Relaxed structures from a DFT study of a Si vacancy near the interface of HfO2/SiO2 on Si(001)

They can include metastable forms and reference structures, such as a clean host or a free molecule. Learned potentials proposed many of the starting structures, and made any amorphous part.

A periodic cell (H4Hf33O130Si121, charge -1, net moment 1 μB), relaxed in r2SCAN:
288
Lattice="10.8885 0 0 0 10.8885 0 1.0762 -0.3654 37.9438" pbc="T T T"
O 2.805 2.717 0.109
O 8.262 8.102 0.158
Si 9.416 9.247 0.249
Si 3.991 3.833 0.277
Si 1.548 1.716 0.401
Si 1.952 7.023 0.364
Si 4.042 9.367 0.401
Si 7.153 6.955 0.473
Si 7.464 1.774 0.554
Si 9.126 3.556 0.586
Si 0.183 8.117 1.528
Si 2.767 0.031 1.598
Si 5.62 2.75 1.635
Si 8.428 -0.005 1.701
Si 2.974 5.439 1.707
Si 5.573 8.171 1.718
Si 10.934 2.742 1.831
Si 8.249 5.363 1.774
Si 4.208 1.358 2.961
Si 9.716 6.771 2.982
Si 1.463 9.511 2.982
Si 6.967 9.549 3.028
Si 1.496 4.138 3.054
Si 6.864 4.083 3.139
Si 4.279 6.787 3.114
Si 9.72 1.279 3.179
Si 5.558 0.002 4.367
Si 2.859 2.715 4.359
Si 8.278 2.686 4.428
Si 0.14 5.466 4.424
Si 8.328 8.137 4.354
Si 2.84 8.169 4.371
Si 5.575 5.441 4.516
Si 0.184 10.815 4.478
Si 6.902 1.341 5.768
Si 1.532 1.352 5.773
Si 4.175 4.06 5.784
Si 9.656 4.074 5.766
Si 1.484 6.828 5.766
Si 6.977 6.811 5.795
Si 4.205 9.526 5.751
Si 9.653 9.475 5.774
Si 8.274 -0.038 7.097
Si 5.549 2.703 7.127
Si 11.024 2.704 7.117
Si 2.822 5.448 7.109
Si 5.573 8.169 7.122
Si 2.866 -0.002 7.153
Si 8.308 5.426 7.16
Si 11.005 8.142 7.151
Si 9.635 1.325 8.448
Si 4.22 1.36 8.524
Si 6.911 4.048 8.489
Si 1.477 4.098 8.476
Si 4.188 6.794 8.469
Si 9.647 6.805 8.534
Si 1.473 9.514 8.496
Si 6.931 9.521 8.497
Si 10.955 -0.042 9.837
Si 8.259 2.64 9.825
Si 2.86 2.774 9.838
Si 5.537 5.428 9.819
Si 5.6 0 9.864
Si 11.002 5.428 9.859
Si 2.838 8.155 9.852
Si 8.258 8.16 9.893
Si 1.454 1.371 11.082
Si 9.567 4.071 11.131
Si 6.889 6.747 11.205
Si 1.453 6.816 11.226
Si 4.24 9.512 11.188
Si 6.909 1.337 11.295
Si 4.258 4.077 11.257
Si 9.587 9.538 11.296
Si 2.88 0.088 12.399
Si 10.926 2.676 12.413
Si 8.071 5.221 12.52
Si 5.779 2.891 12.642
Si 2.869 5.494 12.56
Si 5.569 8.125 12.602
Si 10.93 8.128 12.611
Si 8.2 -0.054 12.768
Si 1.437 4.041 13.676
Si 1.49 9.638 13.717
Si 4.292 1.367 13.82
Si 9.468 6.671 13.848
Si 9.547 1.507 13.958
Si 4.154 6.867 14.034
Si 6.868 9.337 14.206
O 5.142 5.852 14.906
Si 2.604 2.514 14.974
Si 10.874 5.239 15.022
Si 11.294 0.309 15.135
Si 3.131 8.789 15.187
Si 4.972 10.405 15.182
Si 8.597 3.216 15.389
O 7.305 4.258 15.384
Si 7.995 7.537 15.525
O 1.531 1.42 15.57
O 9.901 4.13 15.797
Si 6.462 5.61 15.842
H 0.782 5.995 16.023
O 3.114 3.335 16.289
O 11.065 10.368 16.546
H 5.23 -0.064 16.594
O 8.282 2.226 16.651
O 2.349 8.722 16.672
O 8.742 7.879 17.003
Si 1.174 9.498 17.497
Si 2.796 3.518 17.852
Si 5.655 4.843 18.001
O 1.28 4.121 18.085
O 10.16 5.938 18.083
Si 8.056 2.735 18.16
O 6.717 3.632 18.235
Si 9.755 7.502 18.217
O 11.096 8.412 18.226
O 4.078 4.44 18.314
O 2.882 2.084 18.607
O 9.464 3.443 18.618
O 1.927 10.445 18.593
Si 10.701 4.532 18.693
O 7.619 1.478 19.045
O 6.061 5.783 19.29
Si 2.175 0.909 19.456
O 9.016 7.721 19.689
O 0.703 1.471 19.894
O 6.834 10.034 20.003
Si 7.713 0.494 20.29
O 10.912 4.776 20.278
O 9.32 0.239 20.438
O 3.033 0.613 20.8
Si 6.473 5.24 20.767
Si 10.543 1.086 21.035
O 7.918 4.576 21.05
Si 9.251 7.993 21.268
Hf 6.088 8.788 21.313
O 5.353 4.199 21.367
O 6.456 6.668 21.564
O 10.404 8.975 21.637
O 7.261 1.137 21.695
O 3.304 5.767 21.651
Hf 9.803 4.488 21.807
O 10.106 2.429 21.917
O 4.228 8.23 21.889
O 2.934 3.15 22.12
O 9.404 6.588 22.128
O 1.623 7.723 22.131
O 7.919 8.567 22.116
Si 3.966 4.377 22.152
O 11.232 0.319 22.293
Si 3.079 7.194 22.361
O 5.474 10.268 22.571
Hf 3.21 1.046 22.717
Hf 0.777 9.256 23.117
O 11.358 4.821 23.154
O 2.678 9.975 23.265
Hf 7.641 6.625 23.36
Hf 6.656 0.828 23.546
O 4.967 1.931 23.555
O 1.69 1.841 23.733
O 3.917 4.593 23.819
O 6.53 4.988 23.825
Hf 10.52 1.561 23.929
O 8.49 1.981 24.035
O 8.923 4.864 23.967
O 3.4 7.205 24.039
O 5.936 7.603 24.071
Hf 4.504 9.195 24.121
Hf 1.924 3.844 24.165
O 11.533 7.839 24.649
Hf 10.49 6.045 24.727
O 10.7 10.616 24.703
O 8.793 7.461 24.804
O 6.288 10.133 24.895
Hf 7.571 3.6 25.015
Hf 5.094 5.91 24.982
O 3.787 0.322 25.076
O 11.067 3.069 25.247
O 6.635 1.663 25.544
O 1.437 5.483 25.467
Hf 4.592 2.186 25.695
O 2.782 3.025 25.897
O 5.643 3.999 25.936
Hf 2.214 7.321 26.006
O 3.768 8.77 26.029
O 6.756 6.264 26.321
O 3.813 6.017 26.503
O 8.664 9.773 26.521
O 9.851 5.995 26.607
Hf 6.882 -0.245 26.757
O 1.513 0.779 26.835
Hf 8.35 7.582 26.787
Hf 10.582 10.432 26.767
O 8.048 3.754 26.913
O 1.329 9.123 26.863
Hf 3.077 10.474 26.904
O 9.977 1.458 27.028
Hf 0.989 2.717 27.144
O 4.737 0.909 27.357
O 6.546 8.82 27.557
Hf 6.554 4.911 27.887
O 10.015 7.938 28.027
O 1.998 6.909 28.066
O 7.313 1.13 28.194
O 10.439 3.909 28.198
O 2.281 3.788 28.313
Hf 8.926 2.492 28.377
O 4.942 3.685 28.465
Hf 3.426 5.466 28.489
O 8.069 6.163 28.545
Hf 10.001 5.847 28.747
O 5.265 6.394 28.842
O 2.812 9.722 28.871
O 10.663 10.334 28.851
Hf 0.874 8.508 28.97
Hf 5.631 1.884 29.193
O 0.955 1.861 29.335
O 7.334 3.459 29.398
Hf 5.789 8.333 29.379
O 5.445 10.492 29.658
O 3.759 1.512 29.888
O 11.115 6.926 30.107
Hf 2.38 2.968 30.192
O 9.315 1.879 30.271
O 2.93 5.112 30.372
O 7.401 8.192 30.356
Hf 3.645 10.371 30.521
Hf 10.926 0.483 30.573
O 9.559 4.664 30.726
O 4.435 8.477 30.889
O 0.931 9.357 30.878
O 5.869 2.504 31.232
Hf 7.95 3.24 31.389
O 1.964 0.852 31.588
O 1.07 3.685 31.642
Si 10.592 4.5 31.949
Si 7.726 8.388 31.927
O 3.514 3.374 32.06
O 7.08 4.922 32.053
Hf 11.178 7.864 32.133
O 2.407 7.211 32.247
O 9.186 7.821 32.181
O 9.898 0.081 32.261
O 7.482 9.937 32.295
Hf 2.528 5.181 32.449
Si 4.844 2.594 32.503
O 7.823 1.691 32.604
O 11.249 5.809 32.615
O 6.514 7.579 32.744
O 3.219 9.831 32.693
Si 8.424 0.234 32.906
O 4.27 1.106 32.862
O 4.729 5.937 32.922
Si 2.753 0.469 32.982
O 9.759 3.59 33.045
Hf 4.063 7.948 32.956
Si 6.378 5.926 33.073
O 5.438 3.31 33.84
O 11.181 8.719 33.919
O 1.915 0.769 34.291
O 2.443 5.189 34.406
O 8.262 0.055 34.527
O 7.177 5.814 34.487
Si 9.97 3.429 34.713
O 3.414 7.601 34.806
O 11.496 2.875 35.041
O 8.77 2.5 35.226
O 9.241 7.45 35.215
O 3.472 2.519 35.301
O 9.625 4.903 35.263
Si 10.735 8.128 35.349
Si 1.939 1.943 35.425
Si 5.098 2.783 35.367
Si 2.431 6.44 35.431
Si 7.798 1.229 35.54
O 6.184 1.552 35.493
Si 8.469 6.046 35.46
O 11.809 6.97 35.694
O 5.411 3.783 36.613
O 10.775 9.202 36.593
O 1.827 1.251 36.881
O 2.833 5.863 36.893
O 7.831 5.976 36.947
O 8.135 0.766 37.036
H 5.761 9.574 37.129
H 10.679 3.598 37.191
O 4.032 7.87 37.863

A periodic cell (H4Hf33O130Si121, charge -2), relaxed in r2SCAN:
288
Lattice="10.8885 0 0 0 10.8885 0 1.0762 -0.3654 37.9438" pbc="T T T"
O 2.826 2.695 0.095
O 8.289 8.08 0.147
Si 4.008 3.816 0.284
Si 9.436 9.232 0.258
Si 1.568 1.699 0.405
Si 1.974 7.011 0.373
Si 4.071 9.348 0.419
Si 7.173 6.942 0.481
Si 7.479 1.756 0.564
Si 9.146 3.534 0.599
Si 0.206 8.101 1.538
Si 2.789 0.011 1.607
Si 5.637 2.731 1.643
Si 2.992 5.418 1.715
Si 5.6 8.15 1.737
Si 8.446 10.862 1.709
Si 0.07 2.719 1.843
Si 8.269 5.346 1.777
Si 4.231 1.334 2.976
Si 9.743 6.747 2.993
Si 1.492 9.487 2.995
Si 6.997 9.525 3.048
Si 1.523 4.111 3.071
Si 6.888 4.06 3.142
Si 4.309 6.755 3.127
Si 9.746 1.248 3.189
Si 5.585 -0.023 4.384
Si 2.886 2.688 4.382
Si 8.303 2.66 4.432
Si 0.166 5.439 4.44
Si 2.871 8.139 4.384
Si 8.36 8.111 4.373
Si 5.606 5.409 4.534
Si 0.213 10.785 4.494
Si 1.562 1.319 5.797
Si 6.932 1.319 5.781
Si 4.208 4.029 5.809
Si 9.684 4.035 5.776
Si 1.521 6.795 5.783
Si 7.016 6.774 5.812
Si 9.688 9.445 5.798
Si 4.241 9.489 5.766
Si 8.309 -0.055 7.109
Si 11.051 2.673 7.138
Si 2.852 5.413 7.138
Si 5.611 8.129 7.139
Si 2.905 -0.041 7.171
Si 5.58 2.67 7.156
Si 8.345 5.382 7.179
Si 11.043 8.102 7.173
Si 9.659 1.303 8.482
Si 6.943 4.016 8.522
Si 1.508 4.054 8.507
Si 4.235 6.747 8.497
Si 1.517 9.473 8.516
Si 6.975 9.492 8.496
Si 4.255 1.316 8.553
Si 9.708 6.737 8.554
Si 10.998 -0.074 9.847
Si 5.657 -0.039 9.881
Si 8.287 2.62 9.874
Si 2.889 2.73 9.87
Si 5.569 5.379 9.868
Si 11.048 5.366 9.925
Si 2.885 8.109 9.876
Si 8.303 8.106 9.861
Si 1.475 1.332 11.127
Si 9.566 4.057 11.214
Si 6.959 6.724 11.2
Si 4.287 9.477 11.2
Si 6.929 1.315 11.332
Si 4.309 3.981 11.306
Si 1.549 6.745 11.278
Si 9.661 9.444 11.258
Si 2.922 0.041 12.425
Si 10.936 2.629 12.478
Si 8.07 5.24 12.6
Si 2.966 5.413 12.645
Si 5.619 8.078 12.593
Si 11.024 8.083 12.619
Si 5.823 2.847 12.748
Si 8.26 10.73 12.677
Si 1.627 9.524 13.737
Si 4.302 1.326 13.837
Si 1.44 4.003 13.752
Si 9.524 6.685 13.804
Si 9.634 1.25 13.949
Si 4.395 6.72 14.108
Si 6.919 9.349 14.143
O 8.527 2.146 14.817
Si 2.622 2.468 15.025
Si 0.525 0.17 15.143
Si 10.831 5.229 15.056
Si 3.275 8.668 15.213
Si 5.032 10.369 15.173
Si 8.03 7.588 15.421
O 7.099 4.384 15.464
Si 6.308 5.848 15.459
O 1.557 1.359 15.62
Si 8.358 3.407 15.813
O 9.784 4.202 15.861
H 0.743 5.968 16.07
O 3.105 3.307 16.361
H 5.329 -0.111 16.583
O 11.151 10.259 16.567
O 2.45 8.632 16.698
O 5.472 5.742 16.896
O 8.72 7.876 16.959
Si 1.243 9.369 17.509
Si 2.678 3.431 17.903
Si 7.941 2.904 18.049
O 1.155 4.021 18.096
O 10.061 5.904 18.085
Si 5.393 4.848 18.218
Si 9.719 7.483 18.174
O 11.122 8.294 18.201
O 6.526 3.693 18.32
O 3.873 4.35 18.542
O 2.776 1.965 18.585
O 9.36 3.452 18.733
Si 10.616 4.521 18.716
O 1.933 10.3 18.669
O 7.587 1.492 18.794
Si 2.104 0.808 19.471
O 5.859 5.803 19.452
O 8.972 7.75 19.645
O 0.62 1.37 19.868
O 6.735 10.125 19.933
Si 7.588 0.622 20.151
O 10.886 4.831 20.285
O 9.172 0.327 20.438
O 2.955 0.61 20.84
Si 6.41 5.265 20.872
Si 10.443 1.107 21.022
O 7.872 4.628 21.094
Si 9.224 8.033 21.219
Hf 6.064 8.841 21.246
O 7.084 1.304 21.536
O 5.339 4.187 21.486
O 6.419 6.714 21.629
O 10.406 8.993 21.561
O 3.31 5.799 21.672
Hf 9.771 4.533 21.805
O 10.086 2.479 21.894
O 4.221 8.275 21.918
O 9.368 6.645 22.118
O 1.613 7.75 22.125
O 7.893 8.636 22.052
O 2.871 3.195 22.156
Si 3.926 4.4 22.202
O 11.1 0.335 22.3
Si 3.07 7.228 22.368
O 5.479 10.3 22.519
Hf 3.157 1.078 22.739
Hf 0.737 9.279 23.088
O 11.322 4.868 23.159
O 2.629 10.004 23.262
Hf 6.624 0.915 23.437
Hf 7.622 6.685 23.37
O 4.927 1.98 23.524
O 1.62 1.86 23.725
O 6.506 5.044 23.841
Hf 10.468 1.585 23.922
O 3.875 4.62 23.864
O 8.44 2.031 23.961
O 8.894 4.92 23.973
O 3.386 7.236 24.044
O 5.924 7.656 24.117
Hf 4.5 9.237 24.09
Hf 1.872 3.87 24.171
O 11.512 7.876 24.634
Hf 10.466 6.087 24.731
O 10.664 10.645 24.704
O 8.781 7.52 24.811
O 6.263 10.216 24.836
O 3.748 0.376 25.041
Hf 7.538 3.644 25.01
Hf 5.072 5.959 24.996
O 11.023 3.106 25.247
O 6.608 1.723 25.491
O 1.41 5.524 25.471
Hf 4.565 2.233 25.662
O 2.741 3.048 25.897
O 5.617 4.047 25.951
Hf 2.195 7.365 25.995
O 3.749 8.82 26.003
O 6.738 6.305 26.335
O 3.788 6.067 26.51
O 8.634 9.813 26.513
O 9.825 6.036 26.611
Hf 6.847 -0.193 26.703
O 1.483 0.811 26.832
Hf 8.325 7.631 26.791
Hf 10.556 10.459 26.76
O 8.024 3.791 26.906
O 1.309 9.156 26.853
Hf 3.059 10.518 26.879
O 9.949 1.487 27.018
Hf 0.963 2.749 27.14
O 4.726 0.948 27.325
O 6.512 8.876 27.534
Hf 6.534 4.948 27.894
O 9.993 7.983 28.024
O 1.977 6.95 28.061
O 7.285 1.172 28.157
O 10.412 3.941 28.194
O 2.253 3.834 28.306
Hf 8.899 2.522 28.363
O 4.915 3.736 28.485
Hf 3.407 5.507 28.489
O 8.051 6.197 28.557
Hf 9.981 5.881 28.741
O 5.246 6.441 28.839
O 10.649 10.37 28.849
O 2.8 9.76 28.852
Hf 0.859 8.543 28.962
Hf 5.611 1.913 29.176
O 0.939 1.9 29.332
O 7.316 3.488 29.393
Hf 5.771 8.383 29.361
O 5.427 10.539 29.654
O 3.735 1.545 29.866
O 11.097 6.959 30.099
Hf 2.369 3.007 30.18
O 9.293 1.9 30.258
O 7.384 8.238 30.339
O 2.909 5.15 30.369
Hf 3.621 10.405 30.51
Hf 10.914 0.516 30.564
O 9.55 4.683 30.731
O 4.421 8.515 30.877
O 0.928 9.386 30.871
O 5.861 2.52 31.224
Hf 7.939 3.261 31.382
O 1.954 0.878 31.581
O 1.065 3.708 31.643
Si 7.717 8.419 31.91
O 3.514 3.405 32.045
Si 10.585 4.521 31.953
O 7.071 4.943 32.049
Hf 11.171 7.891 32.127
O 2.399 7.236 32.242
O 9.178 7.854 32.16
O 9.89 0.106 32.252
O 7.471 9.966 32.287
Hf 2.522 5.205 32.447
Si 4.837 2.616 32.496
O 7.818 1.717 32.603
O 11.242 5.835 32.61
O 6.511 7.604 32.729
O 3.205 9.854 32.687
O 4.257 1.129 32.848
Si 8.418 0.258 32.902
O 4.726 5.965 32.915
Hf 4.055 7.974 32.948
Si 2.742 0.492 32.976
O 9.762 3.606 33.05
Si 6.376 5.952 33.068
O 5.434 3.322 33.837
O 11.173 8.734 33.917
O 1.907 0.787 34.286
O 2.449 5.206 34.401
O 8.264 0.07 34.52
O 7.177 5.84 34.48
Si 9.973 3.442 34.72
O 3.414 7.62 34.798
O 11.5 2.889 35.045
O 8.774 2.509 35.226
O 9.242 7.462 35.21
O 3.474 2.529 35.295
O 9.623 4.916 35.264
Si 1.942 1.953 35.432
Si 5.101 2.789 35.367
Si 2.438 6.455 35.432
Si 10.736 8.138 35.35
Si 7.803 1.237 35.544
O 6.189 1.559 35.483
Si 8.467 6.06 35.463
O 11.813 6.977 35.68
O 5.421 3.781 36.615
O 10.787 9.202 36.598
O 1.84 1.249 36.88
O 2.841 5.872 36.888
O 7.83 5.982 36.947
O 8.145 0.766 37.033
H 5.794 9.552 37.146
H 10.691 3.567 37.197
O 4.066 7.849 37.869

A periodic cell (H4Hf33O130Si121, charge -2), relaxed in r2SCAN:
288
Lattice="10.8885 0 0 0 10.8885 0 1.0762 -0.3654 37.9438" pbc="T T T"
O 2.828 2.695 0.077
O 8.289 8.078 0.132
Si 9.433 9.233 0.245
Si 4.006 3.818 0.269
Si 1.569 1.698 0.389
Si 1.971 7.008 0.363
Si 4.069 9.344 0.393
Si 7.172 6.941 0.466
Si 7.478 1.756 0.55
Si 9.146 3.532 0.578
Si 0.204 8.103 1.52
Si 2.792 0.01 1.582
Si 5.636 2.733 1.624
Si 2.992 5.417 1.7
Si 5.599 8.152 1.714
Si 8.445 10.862 1.692
Si 0.071 2.719 1.821
Si 8.272 5.345 1.755
Si 4.231 1.333 2.951
Si 1.521 4.109 3.049
Si 9.742 6.746 2.97
Si 1.494 9.488 2.97
Si 6.996 9.524 3.026
Si 6.89 4.062 3.119
Si 4.311 6.757 3.104
Si 9.751 1.248 3.164
Si 8.358 8.11 4.348
Si 5.585 -0.023 4.357
Si 2.886 2.686 4.356
Si 8.307 2.659 4.4
Si 0.163 5.436 4.413
Si 2.873 8.14 4.355
Si 5.61 5.412 4.508
Si 0.216 10.786 4.468
Si 6.94 1.318 5.744
Si 9.68 4.034 5.748
Si 1.521 6.793 5.745
Si 4.241 9.489 5.737
Si 1.562 1.318 5.77
Si 4.211 4.029 5.776
Si 7.015 6.776 5.789
Si 9.69 9.444 5.767
Si 8.309 -0.056 7.075
Si 2.906 -0.043 7.14
Si 5.592 2.671 7.111
Si 11.048 2.673 7.107
Si 2.855 5.417 7.097
Si 5.607 8.131 7.113
Si 11.045 8.095 7.132
Si 8.34 5.379 7.152
Si 9.657 1.302 8.447
Si 4.274 1.316 8.501
Si 6.933 4.018 8.494
Si 1.512 4.059 8.461
Si 9.71 6.735 8.513
Si 4.226 6.751 8.466
Si 1.518 9.46 8.476
Si 6.974 9.497 8.465
Si 10.996 -0.091 9.795
Si 8.282 2.622 9.835
Si 2.916 2.736 9.796
Si 5.546 5.378 9.84
Si 8.302 8.1 9.815
Si 5.657 -0.032 9.851
Si 11.06 5.373 9.879
Si 2.885 8.112 9.854
Si 1.534 1.302 11.013
Si 6.947 6.726 11.149
Si 9.593 4.046 11.151
Si 9.656 9.43 11.213
Si 4.295 9.477 11.177
Si 6.921 1.328 11.3
Si 4.277 3.987 11.286
Si 1.543 6.75 11.255
Si 11.014 2.59 12.327
Si 2.93 0.048 12.392
Si 8.091 5.25 12.518
Si 2.927 5.412 12.648
Si 5.626 8.076 12.569
Si 11.019 8.09 12.595
Si 8.253 10.72 12.616
Si 5.803 2.868 12.715
Si 1.363 3.982 13.713
Si 1.602 9.557 13.704
Si 9.671 1.28 13.774
Si 4.273 1.362 13.818
Si 9.499 6.701 13.765
Si 4.383 6.735 14.085
Si 6.915 9.378 14.115
O 8.583 2.415 14.306
Si 2.57 2.491 15.013
Si 10.536 5.001 14.961
Si 0.482 0.201 15.118
Si 5.017 10.398 15.137
Si 3.258 8.696 15.176
Si 8.583 3.646 15.36
O 7.167 4.472 15.433
Si 6.317 5.899 15.44
Si 8.028 7.624 15.397
O 1.526 1.369 15.617
H 11.221 5.52 16.165
O 3.035 3.343 16.349
O 11.12 10.263 16.532
H 5.317 -0.098 16.551
O 2.435 8.657 16.662
O 8.602 2.775 16.755
O 5.5 5.761 16.883
O 8.726 7.846 16.947
Si 1.224 9.385 17.475
Si 2.714 3.429 17.917
O 10.064 5.891 18.135
O 1.219 4.062 18.216
Si 5.477 4.853 18.197
Si 9.719 7.48 18.174
O 11.121 8.292 18.17
Si 8.083 2.946 18.25
O 6.702 3.793 18.256
O 3.984 4.277 18.513
O 2.79 1.951 18.572
O 1.91 10.308 18.645
O 7.603 1.569 18.941
Si 10.703 4.59 18.861
O 9.436 3.523 19.01
Si 2.108 0.802 19.465
O 5.874 5.802 19.456
O 8.98 7.767 19.647
O 0.633 1.378 19.875
O 6.74 10.145 19.967
Si 7.612 0.616 20.232
O 10.989 4.982 20.399
O 9.198 0.309 20.474
O 2.96 0.599 20.835
Si 6.398 5.277 20.89
Si 10.467 1.108 21.039
O 7.859 4.646 21.132
Si 9.222 8.038 21.227
Hf 6.052 8.853 21.271
O 5.329 4.189 21.487
O 7.122 1.286 21.618
O 6.395 6.727 21.641
O 10.4 8.999 21.581
O 3.303 5.798 21.68
Hf 9.77 4.535 21.819
O 10.103 2.482 21.907
O 4.207 8.278 21.921
O 9.36 6.65 22.126
O 1.604 7.747 22.139
O 7.887 8.636 22.058
O 2.868 3.186 22.157
Si 3.917 4.397 22.208
O 11.133 0.34 22.312
Si 3.062 7.228 22.377
O 5.464 10.305 22.548
Hf 3.159 1.071 22.741
Hf 0.734 9.277 23.104
O 11.314 4.856 23.185
O 2.627 10.002 23.276
Hf 7.618 6.684 23.373
Hf 6.621 0.899 23.498
O 4.924 1.975 23.547
O 1.633 1.857 23.747
O 6.503 5.043 23.847
Hf 10.475 1.584 23.937
O 3.869 4.618 23.869
O 8.448 2.029 23.994
O 8.893 4.917 23.967
O 3.38 7.234 24.053
O 5.917 7.654 24.123
Hf 4.488 9.233 24.112
Hf 1.872 3.866 24.188
O 11.507 7.871 24.648
Hf 10.462 6.084 24.741
O 10.658 10.64 24.711
O 8.773 7.514 24.819
O 6.261 10.197 24.867
Hf 7.537 3.643 25.017
Hf 5.069 5.956 25.001
O 3.752 0.363 25.059
O 11.023 3.098 25.263
O 6.606 1.716 25.518
O 1.405 5.519 25.486
Hf 4.558 2.228 25.679
O 2.739 3.046 25.916
O 5.614 4.041 25.954
Hf 2.19 7.358 26.008
O 3.745 8.809 26.023
O 6.733 6.297 26.34
O 3.785 6.058 26.517
O 8.628 9.807 26.528
O 9.816 6.025 26.618
Hf 6.836 -0.207 26.734
O 1.479 0.803 26.838
Hf 8.318 7.625 26.799
Hf 10.549 10.452 26.768
O 8.023 3.786 26.912
O 1.303 9.149 26.863
Hf 3.054 10.51 26.893
O 9.946 1.479 27.029
Hf 0.96 2.74 27.154
O 4.726 0.94 27.341
O 6.515 8.853 27.546
Hf 6.53 4.94 27.898
O 9.989 7.973 28.03
O 1.976 6.944 28.072
O 7.286 1.163 28.177
O 10.409 3.935 28.202
O 2.248 3.827 28.318
Hf 8.896 2.517 28.37
O 4.91 3.727 28.485
Hf 3.403 5.498 28.495
O 8.044 6.191 28.562
Hf 9.974 5.873 28.747
O 5.242 6.428 28.847
O 2.789 9.753 28.864
O 10.641 10.362 28.856
Hf 0.852 8.536 28.969
Hf 5.607 1.909 29.18
O 0.936 1.89 29.334
O 7.31 3.483 29.396
Hf 5.769 8.366 29.371
O 5.426 10.522 29.653
O 3.734 1.535 29.872
O 11.092 6.95 30.104
Hf 2.366 2.995 30.187
O 9.292 1.899 30.265
O 7.384 8.222 30.346
O 2.91 5.139 30.377
Hf 3.624 10.396 30.515
Hf 10.909 0.508 30.569
O 9.542 4.681 30.73
O 4.416 8.502 30.881
O 0.915 9.378 30.878
O 5.854 2.517 31.224
Hf 7.933 3.256 31.385
O 1.949 0.87 31.581
O 1.056 3.7 31.642
Si 7.711 8.41 31.917
Si 10.577 4.514 31.95
O 7.063 4.94 32.043
O 3.503 3.392 32.053
Hf 11.164 7.88 32.129
O 2.391 7.227 32.244
O 9.171 7.844 32.172
O 9.882 0.101 32.255
O 7.464 9.958 32.286
Hf 2.513 5.196 32.449
Si 4.831 2.607 32.495
O 7.806 1.709 32.602
O 11.234 5.825 32.613
O 6.501 7.597 32.733
O 3.2 9.845 32.687
O 4.255 1.118 32.846
Si 8.408 0.251 32.9
O 4.718 5.955 32.916
Si 2.738 0.483 32.974
O 9.749 3.598 33.043
Hf 4.048 7.964 32.95
Si 6.368 5.944 33.066
O 5.433 3.316 33.832
O 11.172 8.731 33.914
O 1.902 0.78 34.282
O 2.44 5.197 34.402
O 8.255 0.062 34.518
O 7.173 5.83 34.474
Si 9.965 3.435 34.713
O 3.407 7.611 34.799
O 11.493 2.882 35.032
O 8.765 2.503 35.222
O 9.238 7.457 35.201
O 3.468 2.527 35.284
O 9.62 4.91 35.256
Si 10.732 8.134 35.345
Si 1.936 1.95 35.422
Si 5.095 2.787 35.36
Si 2.429 6.447 35.43
Si 7.794 1.231 35.539
O 6.18 1.554 35.481
Si 8.464 6.054 35.453
O 11.805 6.972 35.679
O 5.417 3.786 36.601
O 10.783 9.204 36.586
O 1.836 1.246 36.869
O 2.833 5.861 36.884
O 7.826 5.978 36.937
O 8.137 0.758 37.026
H 5.789 9.543 37.115
H 10.691 3.563 37.177
O 4.063 7.844 37.851
